Task: estimate the harmonic transition-state theory on rev-vdW-DF2 result for the elementary step SiI$_{3}$N(CH$_{3}$)$_{2}$* + * → SiI$_{2}$N(CH$_{3}$)$_{2}$* + I* on Mo$_{3}$Si(110) with Si termination (remark: this method missed its lab check on barriers; DFT didn't follow the whole path).
Answer: log10 of the reverse rate coefficient in s⁻¹ per surface site at 300 °C, for unit coverages of the reacting species -4.6 and log10 of the reactive sticking coefficient at 300 °C 0.0